First-principles data

According to r2SCAN+rVV10, Ba5BeB2N6 (I4/mmm) has an elastic shear modulus of 35 GPa and a Young's modulus (Y) of 91 GPa. At the DFT-r2SCAN level, the (01-12) surface of Ba4Cu3Te3 (P-3m1) shows a surface energy σ of 0.44 J/m². According to DFT-r2SCAN, ScHf3Ni12 (Im-3m, no. 229) has an average volume per atom of 12.5 Å3/atom. According to DFT-HSE06, rutile GeO2 (P42/mnm) has a theoretical energy gap of 3.66 eV. When it is measured, the band gap is 4.68 eV (rutile). At the vdW-DF3-opt2 level, BaMoS4 (I4_1/a, no. 88) shows a theoretical density of 3.62 g/cm3 and an energy relative to the most stable decomposition products of 207 meV atom⁻¹. According to r2SCAN+U+rVV10, Ti4Ge7MoF32 (P1) has a ΔH_f of -2.83 eV per atom. According to HSE06 with spin-orbit coupling where it matters, at 300 K, TlGeCl3 (Pc, no. 7) (carriers: holes) has a HSE06 density-of-states hole mass m_dh of 0.91 m0. At the r2SCAN+rVV10 level, Na3ScGe2Se6 (P-31c) shows a ΔH_f of -1.12 eV per atom. According to DFT-r2SCAN, Mn13Ge2 (P-1, no. 2) has a ΔH_f of -0.04 eV per atom. According to r2SCAN+U, 3R delafossite YCuO2 has an elastic shear modulus of 36 GPa and a Young's modulus (Y) of 100 GPa. According to HSE06+D3, Au4Sb4P8IF47 (P1, no. 1) has a theoretical energy gap of 4.09 eV. At the r2SCAN+rVV10 level, CsRh6Te2 (P4/mmm, no. 123) shows a theoretical density of 8.94 g/cm3, an energy relative to the most stable decomposition products of 87 meV atom⁻¹, an atomization energy per atom of 4.78 eV per atom and a DOS at E_F of 0.77 per eV per atom.